We ran r²SCAN on ZrMn6Ga2Sn4 (P6/mmm) and found that its magnetic moment is 1.57 μB/atom.
We ran r²SCAN on AsCl$_{2}$F (Pnma) and found that its magnetic moment is 0.00 μB/atom.
When tetragonal Mn$_{2}$MgO$_{4}$ is calculated with r2SCAN+U, the magnetic moment is 0.00 μB/atom. Experiment gives Mn2MgO4 (phase not stated) a saturation moment per atom of 0.029 μB (4.2 K, approximate).
When intermetallic NbRu$_{5}$ (Cmmm) is calculated with r²SCAN, the magnetic moment is 0.00 μB/atom.
When MgHg$_{3}$S$_{4}$ (magnesium mercury sulfide) (I-42m) is calculated with r2SCAN+rVV10, the magnetic moment is 0.00 μB/atom.
When zircon-type YAsO4 (I41/amd) is calculated with r²SCAN, the magnetic moment is 0.00 μB/atom.
We ran r²SCAN on Sc2(SO4)3 (R-3c) and found that its magnetic moment is 0.00 μB/atom.
We ran r2SCAN+rVV10 on CaTi$_{2}$SnO$_{6}$ (calcium titanium tin oxide) (Amm2) and found that its magnetic moment is 0.00 μB/atom.
We ran r²SCAN on ThPtP (thorium platinum phosphide) (P-6m2) and found that its magnetic moment is 0.00 μB/atom.
We ran r²SCAN on Ca2Pd3O8 (C2/m) and found that its magnetic moment is 0.00 μB/atom.
We ran r2SCAN+rVV10 on intermetallic Nd$_{2}$Mg$_{7}$ (R-3m) (remark: 4f moments left out) and found that its magnetic moment is 0.00 μB/atom.
When CaAu$_{2}$Si$_{2}$ (calcium gold silicide) (I4/mmm) is calculated with r²SCAN, the magnetic moment is 0.00 μB/atom.
When ZrTa$_{2}$N$_{4}$ (zirconium tantalum nitride) (Cmcm) is calculated with r²SCAN, the magnetic moment is 0.00 μB/atom.
We ran r²SCAN on Y$_{3}$Ti$_{4}$O$_{12}$ (yttrium titanium oxide) (Im-3m) (remark: the magnetic order is undecided) and found that its magnetic moment is 0.00 μB/atom.
We ran r²SCAN on SrHo$_{2}$PdO$_{5}$ (strontium holmium palladium oxide) (P4/mbm) (remark: 4f moments left out) and found that its magnetic moment is 0.00 μB/atom.
When BiScTe$_{3}$ (bismuth scandium telluride) (R3m) is calculated with r2SCAN+rVV10, the magnetic moment is 0.00 μB/atom.
When beta-Ni$_{5}$LaH$_{7}$ is calculated with r²SCAN (remark: the magnetic order is undecided), the magnetic moment is 0.00 μB/atom.
When Cs$_{3}$NdP$_{2}$O$_{8}$ (P2$_{1}$/m) is calculated with HSEsol (remark: 4f moments left out), the magnetic moment is 0.00 μB/atom.
When LiMn$_{3}$Br$_{8}$ (lithium manganese bromide) (R-3m) is calculated with r2SCAN+rVV10, the magnetic moment is 1.17 μB/atom.
We ran GGA-PBEsol on Nb4Cr2Si5 (Ibam) and found that its magnetic moment is 0.00 μB/atom.
When ZnGaAlS4 (I-4) is calculated with r²SCAN, the magnetic moment is 0.00 μB/atom.
When B2 NiMn (Pm-3m) is calculated with r²SCAN, the magnetic moment is 2.40 μB/atom.
When Ga$_{4}$ZnAs$_{4}$S (R3m) is calculated with r²SCAN, the magnetic moment is 0.00 μB/atom.
We ran HSE on Ga$_{3}$AlN$_{4}$ (gallium aluminum nitride) (Pmn2$_{1}$) and found that its magnetic moment is 0.00 μB/atom.
We ran r2SCAN+rVV10 on NaSr$_{2}$AlP$_{3}$ (sodium strontium aluminum phosphide) (C2/m) and found that its magnetic moment is 0.00 μB/atom.
We ran r²SCAN on CdCu$_{2}$GeSe$_{3}$S (Cm) and found that its magnetic moment is 0.00 μB/atom.
We ran r²SCAN on CePd2Ga3 (P6/mmm) (remark: the magnetic order is undecided) and found that its magnetic moment is 0.00 μB/atom.
We ran r2SCAN+rVV10 on SnSbSe$_{3}$ (R3m) and found that its magnetic moment is 0.00 μB/atom.
When intermetallic BaCaAg (P2$_{1}$/c) is calculated with r²SCAN, the magnetic moment is 0.00 μB/atom.
We ran r²SCAN on intermetallic Co$_{2}$GaAl (P4/mmm) and found that its magnetic moment is 0.00 μB/atom.
When Cd$_{4}$MnTe$_{5}$ (cadmium manganese telluride) (I-4) is calculated with r²SCAN, the magnetic moment is 0.00 μB/atom.
We ran HSE on Ba$_{8}$In$_{8}$O$_{19}$ (barium indium oxide) (Cm) and found that its magnetic moment is 0.00 μB/atom.